DFT results

| Formula | Theory | Result |
|---|---|---|
| KN3(001) [I4/mcm] deposited on BaSnO3(110) [Pm-3m], lattice match 2 | r2SCAN+rVV10 | work of separation 0.868 J/m²; closest atomic contact across the interface 2.33 Å; interface dipole potential step ΔV 1.25 eV |
| Al(110) [Fm-3m] deposited on ScGe(010) [Cmcm] | r2SCAN+rVV10 | work of separation 2.02 J/m²; closest atomic contact across the interface 2.55 Å; contact potential difference (CPD) 1.40 eV |